First-principles data

Task: estimate the r2SCAN result for As18Cd17K18 (P-6m2) (non-spin-polarized).
Answer: ρ 4.11 g/cm³, cohesion energy 2.12 eV per atom and N(EF) 0.18 per eV per atom

Q: What does r2SCAN give for Co2FeNi2 (I4/mmm)?
A: The ρ is 8.85 g/cm³, the formation energy with respect to competing phases is 57 meV/atom, the cohesion energy is 4.73 eV per atom and the N(EF) is 0.54 per eV per atom.

Q: What does r2SCAN give for NaBa4SiS4 (I-4)?
A: The ρ is 3.64 g/cm³, the formation energy with respect to competing phases is 111 meV/atom and the cohesion energy is 4.41 eV per atom.

Task: estimate the r2SCAN+rVV10 result for Ba2BiAlO6 (Fm-3m).
Answer: ρ 7.58 g/cm³, formation energy with respect to competing phases 1 meV/atom and cohesion energy 5.32 eV per atom

Q: What does r2SCAN+rVV10 give for Hf3Sr2Zn7 (P3m1)?
A: The ρ is 7.30 g/cm³ and the cohesion energy is 3.19 eV per atom.

Task: estimate the r2SCANh result for CuO27Zn26 (I4/mmm).
Answer: ρ 7.01 g/cm³ and formation energy with respect to competing phases 104 meV/atom

Q: What does r2SCAN give for ZnTaNbO6 (P21212)?
A: The ρ is 7.06 g/cm³, the formation energy with respect to competing phases is 0 meV/atom and the cohesion energy is 6.38 eV per atom.

Task: estimate the r2SCAN result for K2LiAg3Sb2S8 (P-4).
Answer: ρ 3.76 g/cm³, formation energy with respect to competing phases 0 meV/atom and cohesion energy 3.16 eV per atom

Task: estimate the r2SCAN result for BGa8Ir4 (I4_1/acd).
Answer: ρ 11.57 g/cm³, formation energy with respect to competing phases -39 meV/atom, cohesion energy 4.92 eV per atom and N(EF) 0.29 per eV per atom

Q: What does r2SCAN give for GaTe2Ti (P6_3/mmc)?
A: The ρ is 5.95 g/cm³, the formation energy with respect to competing phases is 186 meV/atom, the cohesion energy is 3.50 eV per atom and the N(EF) is 0.29 per eV per atom.

Q: What does r2SCAN give for AgCu3I4 (I-42m)?
A: The ρ is 5.73 g/cm³, the formation energy with respect to competing phases is 24 meV/atom and the cohesion energy is 2.66 eV per atom.

Q: What does r2SCAN+rVV10 give for Cu2PtTaTe4 (Fmm2)?
A: The ρ is 8.05 g/cm³, the cohesion energy is 4.24 eV per atom and the N(EF) is 0.676 per eV per atom.

Q: What does r2SCAN+rVV10 give for CuHfKTe3 (Cmcm)?
A: The ρ is 6.43 g/cm³, the formation energy with respect to competing phases is -25 meV/atom and the cohesion energy is 4.11 eV per atom.

Task: estimate the r2SCAN result for TiNiCu2 (Pmmn).
Answer: ρ 7.96 g/cm³, formation energy with respect to competing phases 11 meV/atom, cohesion energy 4.50 eV per atom and N(EF) 0.63 per eV per atom

Task: estimate the r2SCAN+U result for CaMnO4 (I41/amd).
Answer: ρ 3.25 g/cm³ and formation energy with respect to competing phases 144 meV/atom

Task: estimate the r2SCAN+U result for Ce5Cu2O16Th2 (Fddd).
Answer: ρ 7.69 g/cm³ and formation energy with respect to competing phases 65 meV/atom

Task: estimate the r2SCAN result for KO3Pt (Pn-3).
Answer: ρ 6.62 g/cm³, formation energy with respect to competing phases 0 meV/atom, cohesion energy 4.00 eV per atom and N(EF) 0.27 per eV per atom

Task: estimate the r2SCAN result for Au5Ba3Mg (P6_3/mcm).
Answer: ρ 9.19 g/cm³, formation energy with respect to competing phases 87 meV/atom, cohesion energy 3.46 eV per atom and N(EF) 0.37 per eV per atom

Task: estimate the r2SCAN+rVV10 result for O2Ti(B).
Answer: ρ 3.74 g/cm³ and cohesion energy 6.90 eV per atom
Experiment gives it a density of 3.73 g/cm³ (TiO2(B), monoclinic). Experiment gives TiO2 (rutile, P42/mnm) a cohesive energy of 6.63 eV per atom.

Q: What does r2SCAN give for ThFeCoAl (Pmma)?
A: The ρ is 8.57 g/cm³, the formation energy with respect to competing phases is 55 meV/atom, the cohesion energy is 5.00 eV per atom and the N(EF) is 0.61 per eV per atom.

Q: What does r2SCAN+rVV10 give for InS4Sb (P2/m)?
A: The ρ is 4.39 g/cm³, the formation energy with respect to competing phases is 68 meV/atom and the cohesion energy is 3.33 eV per atom.

Q: What does r2SCAN+rVV10 give for KLaTe2 (I4/mcm)?
A: The ρ is 5.04 g/cm³ and the cohesion energy is 4.04 eV per atom.

Task: estimate the r2SCAN result for B24CsN6Sb6Sc15Zr6 (P-62m).
Answer: ρ 4.95 g/cm³, formation energy with respect to competing phases 69 meV/atom, cohesion energy 6.11 eV per atom and N(EF) 0.23 per eV per atom

Task: estimate the r2SCAN+rVV10 result for Cu2GeTeSe2 (Cc).
Answer: ρ 5.88 g/cm³, formation energy with respect to competing phases 11 meV/atom and cohesion energy 3.60 eV per atom